Calculated properties

Q: What does r²SCAN give for Mn_Co at the Si-terminated CoSi₂(111)/Si-terminated 3C-SiC(111) coincidence interface (area per solute 1.10 nm², supercell with 9:13 surface cells, rotation angle 13.9°, in-plane strains in SiC of 1.5% and 1.5%) (remark: not checked against measurements; an idealized interface, with no sites tried inside the SiC)?
A: The segregation energy from a substitutional site in bulk CoSi2 (negative if bound) (most stable site) is -0.50 eV.

Task: estimate the binary-encounter-Bethe (BEB) theory on G0W0 levels//ωB97X-D3(BJ) result for gaseous PS (name: phosphorus monosulfide) (remark: not checked against measurements).
Answer: electron-impact ionization rate coefficient (Maxwellian electrons, kT = 2 eV) 4.3e-16 m³/s, electron-impact ionization rate coefficient (Maxwellian electrons, kT = 3 eV) 2.8e-15 m³/s, electron-impact ionization rate coefficient (Maxwellian electrons, kT = 5 eV) 1.5e-14 m³/s and electron-impact ionization rate coefficient (Maxwellian electrons, kT = 10 eV) 6.7e-14 m³/s

Task: estimate the r²SCAN+rVV10 result for the band of the rock of CH3 bonded to N (mixed with the antisymmetric N-C stretch of CH3 bonded to N; the 3rd highest in wavenumber of 3 such; 6 modes per cell) at the reacting site after the step O-H* + Hf(NMe2)4 → O-Hf(NMe2)3* + HNMe2 on AlN(10-10), with one OH on each top Al and one H on each top N (0.9 nm² cell) (remark: noisy force constants; the product may have lower forms).
Answer: harmonic wavenumber (intensity-weighted mean) 1084 cm-1 and harmonic wavenumber with D in place of H 832 cm-1

Task: estimate the PBEsol result for C diffusion along the Σ7 (0001) twist grain boundary in hcp Ru (remark: the same calculation in r2SCAN missed its lab check).
Answer: segregation energy from its most stable site in bulk Ru (negative if bound) -1.35 eV

Task: estimate the HSE06 result for the Al_Ge-S_Ge complex in Ge (energetically preferred configuration in each charge state).
Answer: transition level above the valence band top at a hydrostatic volume change of -1.5% (+1/0) 0.488 eV, transition level above the valence band top at a hydrostatic volume change of +1.5% (+1/0) 0.451 eV, transition level above the valence band top at -2% biaxial strain in the (001) plane in the most favourable orientation (+1/0) 0.364 eV, transition level above the valence band top at +2% biaxial strain in the (001) plane in the most favourable orientation (+1/0) 0.244 eV, transition level above the valence band top at -1% strain under uniaxial stress along [110] in the most favourable orientation (+1/0) 0.390 eV and transition level above the valence band top at +1% strain under uniaxial stress along [110] in the most favourable orientation (+1/0) 0.394 eV

Q: What does HSE06 on r²SCAN geometries give for a Ga atom (bonded to 4 O at 1.81 to 1.90 Å) in amorphous In-Ga-Zn oxide (In:Ga:Zn = 3:2:1) (defect-free, quenched sample 7) (remark: such values missed their lab check; a learned potential made the glass; the sign means little, as η is near 1)?
A: The quadrupole coupling C_Q of ⁷¹Ga is 13.9 MHz.

Task: estimate the ωB97M-V/C-PCM//B3LYP-D4 result for the Ge(OH)₃-OSiH₃ + OH⁻ reaction (aqueous, Ge-O cleavage, SiGe oxide cluster model) (4 additional explicit water molecules, 1 M etchant, associative pathway, not the lowest path found) (remark: this method missed its lab check).
Answer: Gibbs energy barrier at 25 °C (largest rise from the reactants or any minimum reached first) 28.1 kJ/mol

Q: What does ωB97M-V/C-PCM//B3LYP-D4 give for the aqueous oxidation of the Si-Ge bond of Si(OH)2-Ge on an edge of a ten-atom cage cut from silicon and capped with H, as on a (100) face, with Si elsewhere (a cluster model of SiGe) by H2O2 (microsolvated by 3 additional H2O, c(etchant) = 1 mol/L, oxidation in multiple steps) (remark: this method missed its lab check)?
A: The Gibbs energy of the reactant complex relative to the separated reactants (25 °C) is 20.9 kJ/mol, the Gibbs energy of the first intermediate relative to the separated reactants (adduct, 25 °C) is 69.3 kJ/mol, the Gibbs energy of the second transition state relative to the separated reactants (2 H transfers, 25 °C) is 78.0 kJ/mol, the Gibbs energy of the second intermediate relative to the separated reactants (adduct, 25 °C) is 46.6 kJ/mol, the Gibbs energy of the third transition state relative to the separated reactants (Ge-O forms, Si-Ge breaks, O-O breaks and 3 H transfers, 25 °C) is 83.4 kJ/mol and the Gibbs energy of the product complex relative to the separated reactants (25 °C) is -436.5 kJ/mol.